Calculated properties

ωB97M-V/SMD//B3LYP-D4 run on second transition state in the aqueous cleavage of the Ta-O bond of TaO(OH)2-OTaO(OH)2 (a cluster model of Ta2O5) by acetic acid, 3 further explicit waters, etchant at 1 mol/L, a path on which the metal first binds the new group; at this point: H transfer finished: WBI of the Ta–O bond to the leaving group = 0.51, partial charge on the central Ta from IAO population analysis = 1.99 e, IAO-derived partial atomic charge on the O being displaced = -0.84 e
RPA@PBEsol//r2SCAN+rVV10 run on EtSH adsorbed on bare cubic TaN(100), distorted, coverage 0.65 per nm², intact (remark: not checked against measurements; the program warned about an electronic state; the thin slab distorts; the surface is metastable, as it has a lower form) finished: E_ads (negative for stable adsorption) = -0.97 eV
ωB97M-V//ωB97X-D3(BJ) run on gas-phase dissociation Hhfac⁻ → hfac + H⁻, parent molecule: hexafluoroacetylacetone (enol), hfac: the neutral radical of the hexafluoroacetylacetonato ligand (remark: not checked against measurements) finished: dissociation energy (T = 0 K) = 5.08 eV
ωB97X-D3(BJ) run on gaseous TiF(NH2), name: amidofluorotitanium finished: zero-point energy = 0.699 eV, lowest harmonic vibrational frequency = 125 cm-1, highest harmonic vibrational frequency = 3641 cm-1
r2SCAN-D4/SMD//B3LYP-D4 with 12 explicit outer waters run on the aqueous equilibrium [Zn(H2O)6]²⁺ + P2O7⁴⁻ ⇌ [Zn(P2O7)(H2O)4]²⁻ + 2 H2O, ligand, in any protonation state: pyrophosphate (remark: the same calculation in ωB97M-V/SMD missed its lab check; the method's mean absolute error on like measurements is 1.9 log units) finished: binding constant expressed as log10 K at 25 °C = 12.4
r2SCAN with a full core hole run on non-crystalline InGaZnO4 formed by cooling at 3 kelvin per picosecond, O atom (neighbours Ga at 1.82 Å (which has 4 O), Zn at 1.98 Å (5 O), Zn at 2.03 Å (4 O), In at 2.24 Å (6 O); 2.3 Å from the defect) at an O vacancy (charge +2; the missing O was bonded to 2 Ga and 2 Zn; nearest metals Ga at 2.1 Å, Zn at 2.2 Å, Zn at 2.3 Å, Ga at 2.3 Å and In at 3.4 Å), spectrum broadened by 1 eV, photon energies calibrated using the experimental ZnO peak (remark: such values missed their lab check; a learned potential made the glass) finished: O K-edge absorption onset at a cross section of 0.25 Mb = 532.04 eV, normalized first moment of the O K-edge XAS spectrum over 528–548 eV = 539.09 eV, energy position of peak 1 of 2 in the O K-edge X-ray absorption near-edge structure = 534.9 eV, energy of the 2nd of 2 peaks in the O K-edge XANES = 540.8 eV
r2SCAN-D4//ωB97X-D3(BJ) run on Si(NSi2H6)⁺ formation from gas-phase SiH(NSi2H6) (e⁻ + SiH(NSi2H6) → Si(NSi2H6)⁺ + H + 2e⁻) (remark: not checked against measurements) finished: thermochemical threshold Eth(0 K) = 9.54 eV
r2SCAN+rVV10 run on tetragonal (P42/nmc) ZrO2 with Ge on 6.25% of the cation sites, clamped to the polar phase's (111) plane at -2% biaxial strain, in its own lowest orientation, one quasi-random Zr30Ge2O64 cell (remark: this method missed its lab check) finished: energy above the polar Pca2_1 film = -45.8 meV per formula unit
r2SCAN on r2SCAN+rVV10 geometries run on Ru(0001), with a full layer of H in fcc hollows, reacted SiMe2(NMe2)2 (turned into C6H19N2Si (with H from the slab, with no bond to the surface)), coverage 0.99 per nm² (remark: other products may be lower) finished: work function with the adsorbate present = 2.41 eV
r2SCAN+rVV10 run on amorphous SiO2 with a methylated surface, used as a model of SiOCH, having 2.8 Si-CH3 and 1.4 OH per square nanometer, (3-aminopropyl)triethoxysilane adsorbed, 1.45 nm² supercell (remark: one patch of a glass that a learned potential made; the slab may have a lower form) finished: d_min(N_molecule–Si_surface) = 1.96 Å, d_min(O_molecule–H_surface) = 1.75 Å, d_min(H_molecule–O_surface) = 2.03 Å, Bader charge of the adsorbate = 0.09 e
rev-vdW-DF2 run on reaction cyclo[CCCHCHCH]* → CHCHCHCC* on Ni/Si-terminated NiSi(111) precovered with 13.0 Si per nm², surface cell area 1.16 nm² (remark: the surface itself rearranges) finished: C···C distance in the TS, breaking bond = 2.16 Å, abs(ν_imag) at the TS, rigid slab = 449 cm-1, Q_ads^TS (Bader, net) = -2.65 e, zero-point energy correction to the forward activation energy = -0.10 eV
RPBE//rev-vdW-DF2 run on the reaction TaCp(CO)4* + H* → Ta(CO)4* + CpH* on Al-terminated Al3Ta(110) (remark: the surface itself rearranges; only an estimate, as no saddle converged) finished: activation energy Ea (reference: reactants adsorbed separately) = 1.94 eV
ωB97X-D3(BJ) run on gaseous WH2⁺, sextet, rearranged, cation of: tungsten dihydride finished: net Hirshfeld charge on the W atom = 0.77 e, Hirshfeld atomic charge of each H = 0.11 e, spin population (Hirshfeld) of the tungsten atom = 4.83, Hirshfeld spin density on each hydrogen atom = 0.08
r2SCAN+rVV10 run on wurtzite ZnO with Mg on 66.7% of the cation sites, (0001) film at -3% biaxial strain, one quasi-random Mg32Zn16O48 cell (remark: not checked against measurements) finished: static relative permittivity εr normal to c at constant strain = 5.97, κ33 (static, fixed strain) = 6.62
TASK on r2SCAN geometries run on P-substituted Si3Ge (P-4m2 host, Si-site dopant fraction 4.17%, N_P = 1.5×10²¹ cm⁻³), ordered alloy, periodic array of neutral dopants, site beside 4 Si, at the undoped r2SCAN lattice, site symmetry -42m, no spin-orbit coupling (remark: the same calculation in HSE06 missed its lab check; another form is close in energy, and other methods may prefer it; the sampled k-points may miss some valleys) finished: optical mass of the pristine host at the same free-electron density with compensating jellium = 0.450 m₀, unscreened ħω_p (undoped host, same electron count, jellium background) = 2.15 eV
ωB97X-D3(BJ) run on gaseous Zn(iBu)⁺, singlet, cation of: isobutylzinc finished: Zn(center)–C(ligand) distance = 2.008 Å
r2SCAN run on Σ75 (7-51)[11-2] symmetric tilt grain boundary in fcc Al finished: nearest-neighbor Al-Al distance (shortest) = 2.63 Å
HISS run on α-GaN, Ga antisite on the N site, μ_tot(q = 0) = 2 μB, μ_tot(q = -1) = 1 μB (remark: such values missed their lab check) finished: emission bandwidth at 0 K for hole capture by a center of charge -1 = 0.40 eV
ωB97M-V//ωB97X-D3(BJ) run on gaseous LaH2(NH2), name: amidodihydridolanthanum finished: energy of the rearranged cation relative to the cation at the neutral geometry = -2.39 eV, energy of the optimised anion relative to the vertically formed anion = -0.06 eV
a mean-field microkinetic model on optB88-vdW//rev-vdW-DF2 (worse than guessing on published processes) run on thermal ALD of Mo3Si on Si-terminated Mo3Si(110) from Mo((CH3)3CN)2(N(CH3)2)2, then SiHCl3, then H2, doses: 10 Pa for 2 s then 100 Pa for 10 s then 100 Pa for 10 s, with 5 s purges (remark: this model missed its lab check; growth from the precursor alone may be false; the model has no sink for the precursor's carbon, so any that stays limits growth; some by-products' volatility is assumed; saturation is unsure, as dense layers rebuild the surface; no growth of Mo3Si, with solid Si3N4 favoured; that may be false, as this functional puts deposition too far uphill; not yet steady) finished: net GPC (Mo, 100 °C) = 0.00 atoms/nm², net GPC (Si, 100 °C) = 0.039 atoms/nm²
optB86b-vdW on r2SCAN geometries run on CoSi2 (space group Fm-3m), Co vacancy hopping, diffusion of the material's own atoms (remark: not checked against measurements; activation energies built on it missed their lab check) finished: barrier to long-range 3D migration = 2.40 eV
r2SCAN-D4/SMD//B3LYP-D4 run on the aqueous cleavage of the Si-O bond of Si(OSiH3)2F-OSiH3 (a cluster model of SiO2) by OH⁻, 3 further explicit waters, etchant at 1 mol/L, associative path (remark: this method missed its lab check; no saddle was found, so a constrained structure stands in for it) finished: ΔG_TS1 relative to the sum of the isolated reactants (Si–O bond making, T = 25 °C) = 39.3 kJ mol⁻¹
ωB97M-V//r2SCAN+rVV10 run on MnCl2 (bulk) (space group R-3m), etch reaction MnCl2(s) + 2 CH4(g) → Mn(CH3)2(g) + 2 HCl(g) (remark: only r2SCAN+rVV10 has a lab check's verdict) finished: energy change of the overall reaction per etched atom = 6.79 eV
rev-vdW-DF2 run on solid W(C8H10NO)2O2 (C8H10NO has SMILES CC(C)([O-])c1ccccn1), Pbca molecular crystal, 8 f.u. per primitive cell (remark: this method missed its lab check on differences between like compounds; this functional's sublimation energies depend on the pseudopotentials) finished: E_sub (no ZPE or thermal corrections) = 173.8 kJ mol⁻¹, Δ_subH at 298 K (approximated by static Δ_subE − 2RT) = 168.9 kJ mol⁻¹, E_coh (relative to isolated molecules at the in-crystal geometry) = 184.9 kJ mol⁻¹, negative of the intramolecular strain energy in the crystal = -11.1 kJ mol⁻¹
PBEsol ΔSCF on HSE06 geometries run on epitaxial Al0.25Ga0.75N on GaN(0001) with no misfit strain relaxation, Ga atom (bonded to 1 H at 1.83 Å and 4 N at 1.97 to 2.03 Å; bonded to the added H; 6.1 Å into the GaN from the interface at the Ga face (0001) of GaN) at interstitial H (charge -1; 5.5 Å into the GaN from the interface at the Ga face (0001) of GaN) in a stack (remark: atoms' shifts narrowly missed their lab check; one small model of the interface; the alloy is an ordered stand-in) finished: Ga 2p chemical shift relative to the same atom in the absence of the defect = -0.66 eV, initial-state component of the Ga 2p CLS vs. the same atom in the defect-free cell = -0.65 eV, screening part of the defect-induced Ga 2p core-level shift (same atom, with vs. without the defect) = -0.01 eV
HSE06 on r2SCAN geometries (VASP) run on InAs (space group F-43m), Sb_As at the (111) intrinsic stacking fault, net charge 0 e (remark: not checked against measurements) finished: E_seg at the site nearest the fault plane, negative for binding = -0.005 eV
RPBE//r2SCAN+rVV10 run on Cl-terminated (-111) surface of monoclinic HfO2 with 9.2 Cl atoms per nm², reaction Hf(Me2amd)2* + Cl* + H(Me2amd)(g) → Hf(Me2amd)3* + HCl(g) (Me2amd = N,N'-dimethylacetamidinate) at a top Hf atom (originally bonded to 4 O and 3 Cl), 1.31 nm² surface cell (remark: not checked against measurements; includes the strain of a crowded layer; may include a rearrangement of the surface) finished: ΔE_uptake of the ligand = 0.35 eV
transition-state theory on HSE06-D3(BJ)//r2SCAN+rVV10 run on (111)-oriented silicon in which every top surface atom carries one H atom, etch step (*Si)3Si• + HCl(g) → (*Si)3SiCl + H(g) (the dangling bond taking Cl from HCl), 1.15 nm² surface cell (remark: this method missed its lab check on barriers; semilocal DFT tends to lower or remove radicals' barriers) finished: log₁₀[r(1 Torr, 25 °C)/s⁻¹] for reaction from the gas phase (r per free site) = -5.1, log₁₀[r(1 Torr, 250 °C)/s⁻¹] for reaction from the gas phase (r per free site) = -1.2, log₁₀[r(1 Torr, 600 °C)/s⁻¹] for reaction from the gas phase (r per free site) = 1.0, log₁₀[k(25 °C)/s⁻¹] for reaction from the adsorbed complex = 0.3, log₁₀[k(250 °C)/s⁻¹] for reaction from the adsorbed complex = 5.7
HSE06+rVV10 on r2SCAN+rVV10 geometries run on single titanium adatom on suspended monolayer PtS2 (1T polytype) without defects (remark: not checked against measurements; may not be converged) finished: energy barrier for passing through the monolayer from its lowest-energy site = 2.39 eV
r2SCAN+rVV10 run on NH2/H-terminated AlN(10-10) (one NH2 on each surface Al, one H on each surface N), band of the C-C stretch of CH3 bonded to C (mixed with the rock of CH3 bonded to C; one mode per cell) at the reacting site after the step N-H* + Hf(NEtMe)4 → N-Hf(NEtMe)3* + HNEtMe, cell area 0.9 nm² (remark: noisy force constants; the product may have lower forms) finished: ν̃_harm = 1056 cm-1
HSE06 on r2SCAN geometries run on amorphous 5:1:6 indium-gallium-zinc oxide, Zn atom (neighbours O at 1.96, 1.99, 2.08 and 2.17 Å; H at 1.68 Å; nearest metal In at 2.96 Å; 1.68 Å from the defect) at interstitial H (charge 0; as H on metal; nearest metals Zn at 1.7 Å, Zn at 2.0 Å, Zn at 2.5 Å, In at 2.6 Å and Zn at 3.0 Å) (remark: a learned potential made the glass; the structure isn't a minimum in HSE06; this form is never the stable one in HSE06) finished: s-channel spin population in the atom's projector augmented-wave sphere = -0.010 electrons, p contribution to the atom's net spin in its projector augmented-wave (PAW) sphere = 0.000 electrons, d-orbital spin population in the atom's PAW sphere = 0.071 electrons
optB88-vdW//rev-vdW-DF2 run on adsorbed SiBr3 on W(110) (remark: the same calculation in rev-vdW-DF2 missed its lab check; some starts fell apart, so it may be short-lived) finished: reaction energy to form it from the gases HBr, SiH4 and H2 = -4.69 eV